Calculated properties

| Compound | Space group | System | Theory | Remark | Result |
|---|---|---|---|---|---|
| baddeleyite-type HfO₂ | - | copper–nitrogen defect pair (Cuᵢ–N(O)), charge -1, spin 1/2, on the O site with 4 Hf at a mean 2.20 Å, about C1 symmetry, nucleus: O with 4 Hf at 2.06 to 2.34 Å and 1 Cu at 2.24 Å, 2.24 Å from the atom with the most spin | r²SCAN on HSE06 geometries | this charge is never the stable one; in a test radical the isotropic part was over 25% off the all-electron value | isotropic ¹⁷O HFCC -49.9 MHz; axial component of the ¹⁷O hyperfine tensor, (A∥ − A_iso)/2 -9.64 MHz |
| HfSiO4 | I41/amd | La on Hf's site next to Si on Hf's site, charge -2, spin 1/2, about C1 symmetry, nucleus: O with 2 Si at 1.64 to 1.71 Å and 1 La at 2.46 Å, 1.71 Å from the atom with the most spin | HSE06 hybrid DFT | - | isotropic ¹⁷O HFCC -59.4 MHz; axial component of the ¹⁷O hyperfine tensor, (A∥ − A_iso)/2 -5.92 MHz; oxygen-17 quadrupole coupling constant (QCC) -6.06 MHz; EFG asymmetry parameter η 0.06; spin-up minus spin-down electron count in the atom's Voronoi cell 0.038 electrons; s-projected spin magnetization within the atom's PAW sphere 0.006 electrons |
| beta-Ga₂O₃ | - | titanium–lithium defect pair (Ti(Ga)–Li(Ga)), charge 0, spin 1/2, on the Ga site with 4 O at a mean 1.84 Å and the Ga site with 6 O at a mean 2.00 Å, about C1 symmetry, nucleus: O with 2 Ga at 1.89 to 2.01 Å and 1 Li at 1.95 Å, with the most spin | PBEsol on HSE06 geometries | - | isotropic ¹⁷O HFCC -30.3 MHz; axial component of the ¹⁷O hyperfine tensor, (A∥ − A_iso)/2 -91.2 MHz; oxygen-17 quadrupole coupling constant (QCC) -7.31 MHz; spin-up minus spin-down electron count in the atom's Voronoi cell 0.604 electrons |
| alpha-Al₂O₃ | R-3c, rhombohedral | zinc–magnesium defect pair (Zn(Al)–Mg(Al)), charge +1, spin 3/2, about C1 symmetry, nucleus: O with 2 Al at 1.85 to 1.93 Å, 1 Mg at 1.95 Å and 1 Zn at 1.98 Å, 4.2 Å from the atom with the most spin | HSE06 hybrid DFT | - | isotropic ¹⁷O HFCC -12.8 MHz; axial component of the ¹⁷O hyperfine tensor, (A∥ − A_iso)/2 -16.7 MHz; oxygen-17 quadrupole coupling constant (QCC) -6.37 MHz; EFG asymmetry parameter η 0.63; spin-up minus spin-down electron count in the atom's Voronoi cell 0.341 electrons; s-projected spin magnetization within the atom's PAW sphere 0.007 electrons |
| HfZrO4 | Pc | Al on Hf's site next to Ta on Hf's site, polar orthorhombic phase, Hf and Zr in alternate (001) planes, charge +1, spin 1/2, about C1 symmetry, nucleus: O with 1 Al at 1.96 Å, 1 Hf at 2.05 Å and 1 Zr at 2.19 Å, 2.41 Å from the atom with the most spin | HSE06 hybrid DFT | - | isotropic ¹⁷O HFCC -30.0 MHz; axial component of the ¹⁷O hyperfine tensor, (A∥ − A_iso)/2 -24.3 MHz; oxygen-17 quadrupole coupling constant (QCC) -1.66 MHz; EFG asymmetry parameter η 0.49; spin-up minus spin-down electron count in the atom's Voronoi cell 0.143 electrons; s-projected spin magnetization within the atom's PAW sphere 0.005 electrons |
| ZrSiO₄ | I4₁/amd, tetragonal | vacancy–fluorine defect pair (V(O)–F(O)), charge 0, spin 1/2, about Cs symmetry, nucleus: O with 1 Si at 1.63 Å and 2 Zr at 2.14 to 2.26 Å, 3.05 Å from the atom with the most spin, mean of 2 alike | PBEsol on HSE06 geometries | this charge is never the stable one | isotropic ¹⁷O HFCC -21.8 MHz; axial component of the ¹⁷O hyperfine tensor, (A∥ − A_iso)/2 -4.83 MHz; spin-up minus spin-down electron count in the atom's Voronoi cell 0.046 electrons |
| sinoite (Si₂N₂O) | - | fluorine–fluorine defect pair (F(O)–F(O)), charge -1, spin 1/2, about Cs symmetry, nucleus: O with 2 Si at 1.63 to 1.64 Å, 3.86 Å from the atom with the most spin, mean of 2 alike | PBEsol on HSE06 geometries | this charge is never the stable one | isotropic ¹⁷O HFCC -5.95 MHz; axial component of the ¹⁷O hyperfine tensor, (A∥ − A_iso)/2 -0.28 MHz; oxygen-17 quadrupole coupling constant (QCC) -5.27 MHz; spin-up minus spin-down electron count in the atom's Voronoi cell 0.002 electrons |
| cubic Y₂O₃ | - | hydrogen–aluminum defect pair (Hᵢ–Al(Y)), charge 0, spin 1/2, on the Y site with 6 O at a mean 2.28 Å, about C1 symmetry, nucleus: O with 4 Y at 2.25 to 2.29 Å, 2.59 Å from the atom with the most spin | r²SCAN on HSE06 geometries | this charge is never the stable one; in a test radical the isotropic part was over 25% off the all-electron value | isotropic ¹⁷O HFCC -13.9 MHz; axial component of the ¹⁷O hyperfine tensor, (A∥ − A_iso)/2 -7.01 MHz |
| monoclinic ZrO2 | P21/c | Ge on Zr's site next to Nb on Zr's site, charge -2, spin 1/2, about C1 symmetry, nucleus: O with 3 Zr at 2.12 to 2.31 Å, 1 Nb at 2.18 Å and 1 O at 2.42 Å, 2.18 Å from the atom with the most spin | DD-PBE0 on HSE06 geometries | - | isotropic ¹⁷O HFCC 0.25 MHz; axial component of the ¹⁷O hyperfine tensor, (A∥ − A_iso)/2 -3.66 MHz; oxygen-17 quadrupole coupling constant (QCC) -1.30 MHz; spin-up minus spin-down electron count in the atom's Voronoi cell 0.032 electrons |
| argutite (GeO₂) | - | substitutional molybdenum impurity at the germanium site, charge +1, spin 1/2, about D2h symmetry, nucleus: O with 3 Ge at 1.87 to 1.91 Å, 4.42 Å from the atom with the most spin, mean of 8 alike | HSE06 hybrid DFT | - | isotropic ¹⁷O HFCC -0.81 MHz; axial component of the ¹⁷O hyperfine tensor, (A∥ − A_iso)/2 -0.38 MHz; oxygen-17 quadrupole coupling constant (QCC) 8.02 MHz; EFG asymmetry parameter η 0.07; spin-up minus spin-down electron count in the atom's Voronoi cell 0.001 electrons; PAW-sphere p spin population of the atom 0.001 electrons |
| zincite (ZnO) | - | substitutional palladium impurity at the zinc site, charge 0, spin 1, about Cs symmetry, nucleus: O with 4 Zn at 1.97 to 1.99 Å, 5.11 Å from the atom with the most spin, mean of 3 alike | HSE06 hybrid DFT | - | isotropic ¹⁷O HFCC -1.11 MHz; axial component of the ¹⁷O hyperfine tensor, (A∥ − A_iso)/2 -0.35 MHz; oxygen-17 quadrupole coupling constant (QCC) 0.11 MHz; spin-up minus spin-down electron count in the atom's Voronoi cell 0.003 electrons; PAW-sphere p spin population of the atom 0.003 electrons |
| low quartz (SiO₂) | - | lithium–gallium defect pair (Liᵢ–Ga(Si)), charge +1, spin 1/2, about C1 symmetry, nucleus: O with 2 Si at 1.59 to 1.64 Å, 2.54 Å from the atom with the most spin | PBEsol on HSE06 geometries | HSE06, which gave the structure, may spread the hole too far | isotropic ¹⁷O HFCC -1.28 MHz; axial component of the ¹⁷O hyperfine tensor, (A∥ − A_iso)/2 -12.4 MHz; oxygen-17 quadrupole coupling constant (QCC) -4.75 MHz; spin-up minus spin-down electron count in the atom's Voronoi cell 0.074 electrons |
| MgO | Fm-3m | Ti on Mg's site next to interstitial H, charge -1, spin 1, about C3v symmetry, nucleus: O with 5 Mg at 2.05 to 2.12 Å and 1 Ti at 2.23 Å, 2.23 Å from the atom with the most spin, mean of 3 alike | r²SCAN on HSE06 geometries | in a test radical the isotropic part was over 25% off the all-electron value | isotropic ¹⁷O HFCC -1.28 MHz; axial component of the ¹⁷O hyperfine tensor, (A∥ − A_iso)/2 -0.89 MHz |
| anatase (TiO₂) | - | yttrium–yttrium defect pair (Y(Ti)–Y(Ti)), charge -1, spin 1/2, about C1 symmetry, nucleus: O with 3 Ti at 1.93 to 1.97 Å, 2.76 Å from the atom with the most spin, mean of 2 alike | HSE06 hybrid DFT | - | isotropic ¹⁷O HFCC -5.80 MHz; axial component of the ¹⁷O hyperfine tensor, (A∥ − A_iso)/2 -3.86 MHz; oxygen-17 quadrupole coupling constant (QCC) -1.19 MHz; EFG asymmetry parameter η 0.60; spin-up minus spin-down electron count in the atom's Voronoi cell 0.021 electrons; s-projected spin magnetization within the atom's PAW sphere 0.001 electrons |
| hexagonal La2O3 | P-3m1 | Sr on La's site next to a vacancy of O, charge 0, spin 1/2, on the O site with 6 La at a mean 2.73 Å, about Cs symmetry, nucleus: O with 4 La at 2.30 to 2.45 Å, 2.3 Å from the atom with the most spin | HSE06 hybrid DFT | - | isotropic ¹⁷O HFCC -4.79 MHz; axial component of the ¹⁷O hyperfine tensor, (A∥ − A_iso)/2 -0.71 MHz; oxygen-17 quadrupole coupling constant (QCC) -0.48 MHz; EFG asymmetry parameter η 0.10; spin-up minus spin-down electron count in the atom's Voronoi cell 0.005 electrons; s-projected spin magnetization within the atom's PAW sphere 0.001 electrons |
| bixbyite In2O3 | Ia-3 | Ir on In's site, charge +1, spin 1/2, on the In site with 6 O at a mean 2.18 Å, about Ci symmetry, nucleus: O with 1 Ir at 2.00 Å and 3 In at 2.22 to 2.29 Å, 2.0 Å from the atom with the most spin, mean of 2 alike | HSE06 hybrid DFT | - | isotropic ¹⁷O HFCC -4.57 MHz; axial component of the ¹⁷O hyperfine tensor, (A∥ − A_iso)/2 -10.2 MHz; oxygen-17 quadrupole coupling constant (QCC) -4.15 MHz; EFG asymmetry parameter η 0.24; spin-up minus spin-down electron count in the atom's Voronoi cell 0.060 electrons; s-projected spin magnetization within the atom's PAW sphere 0.001 electrons |
| tetragonal TiSrO₃ | - | substitutional chromium impurity at the titanium site, charge +1, spin 1/2, about C1 symmetry, nucleus: O with 1 Cr at 1.78 Å, 1 Ti at 2.13 Å and 3 Sr at 2.70 to 2.80 Å, 1.78 Å from the atom with the most spin, mean of 2 alike | PBEsol on HSE06 geometries | some of the distortion may be the host's own | isotropic ¹⁷O HFCC -0.42 MHz; axial component of the ¹⁷O hyperfine tensor, (A∥ − A_iso)/2 -13.3 MHz; oxygen-17 quadrupole coupling constant (QCC) -3.14 MHz; spin-up minus spin-down electron count in the atom's Voronoi cell 0.068 electrons |
| rutile SnO₂ | P4₂/mnm, tetragonal | hydrogen–gallium defect pair (Hᵢ–Ga(Sn)), charge +1, spin 1/2, about C1 symmetry, nucleus: O with 2 Sn at 2.18 Å, 1 Ga at 2.25 Å and 1 H at 2.45 Å, with the most spin | PBEsol on HSE06 geometries | - | isotropic ¹⁷O HFCC -16.8 MHz; axial component of the ¹⁷O hyperfine tensor, (A∥ − A_iso)/2 -63.8 MHz; oxygen-17 quadrupole coupling constant (QCC) -2.92 MHz; spin-up minus spin-down electron count in the atom's Voronoi cell 0.451 electrons |